Mg2GeSiO6 (Cc), +1.5% shear strain between [100] and [010] by DFT-PBEsol -> average nearest-neighbor distance 1.747 Å, shortest O–neighbor distance in the first coordination shell 1.612 Å, distance from O to its farthest first-shell neighbor 1.800 Å
In₃GaSe₂S₂ (P3m1, #156), pressure: 1.5 GPa by PBE+D3(BJ) (remark: without LO-TO splitting) -> highest Γ-point phonon frequency 291 cm^-1
SnGe3Si2N8 (Imm2), -2% biaxial strain in the (001) plane by DFT-PBE -> harmonic mean of the directional hole effective masses 0.953 m0
MgZnHf₂O₆ (R3, #146) by MACE-MPA-0+D3(BJ) (machine-learned potential) -> C44 47.58 GPa, Hill-averaged Poisson ratio 0.332, aggregate compressional wave velocity VP 5.487 km s⁻¹, S-wave velocity of the polycrystalline material 2.753 km s⁻¹, θD from elastic constants 406.1 K
GaAl₂Br₉ (P3̄m1, #164) by PET-MAD-S 1.6 (machine-learned potential) -> atomic volume 32.1 A^3/atom
ScGa₂AlO₆ (Cm, #8), pressure: 2.5 GPa by GLLB-SC -> CBM effective mass 0.39 m0
CoAg2Cu (P-6m2), +0.5% biaxial strain in the (0001) plane by WC -> DOS near EF (about ±0.2 eV) 0.792 states/eV per atom, average vF 4.095 10⁵ m/s, electron spin polarization in an energy window around EF -60.87 %, maximum site-projected spin moment 1.901 μB
Li₈PtO₆ (R3̄, #148), pressure: 2.5 GPa by DFT-r2SCAN -> cell parameter a 5.371 Å, c-axis length 14.80 Å, ρ_calc 4.670 g/cc, average nearest-neighbor distance 1.895 Å; vs measured: Li8PtO6 (Li8SnO6 type, R-3) at ambient pressure: a = 5.415, c = 15.014 Å
AuTlAsCl (P3m1) by DFT (LDA) (remark: doubtful: it relaxed to a cell whose proportions differ from the given one's by over 8%) -> atomic volume 28.5 A^3/atom
Al5P2As2Sb (Imm2) by DFT-r2SCAN -> CBM effective mass 0.36 m0
Ga₄AlNAs₄ (I4̄m2, #119) by PBE+D3(BJ) (remark: doubtful: it includes the strain energy of another functional's geometry) -> E_form -0.21 eV atom⁻¹
Al₂NP (P6̄m2, #187) by PBE+D3 -> atomic volume 20.0 A^3/atom